Al (Fm-3m), B-O pair (interstitial B and interstitial O), 108-site supercell; PBEsol on rescaled r²SCAN geometries (remark: not checked against measurements; takes r2SCAN's k-mesh correction, which is too large for this functional; only an order of magnitude, with no vibrational entropy); log₁₀ K_pair at 100 °C (dilute-limit equilibrium ratio of pair concentration to the product of isolated-solute concentrations, all per host atom): 3.1; log₁₀ K_pair at 400 °C (dilute-limit equilibrium ratio of pair concentration to the product of isolated-solute concentrations, all per host atom): 2.2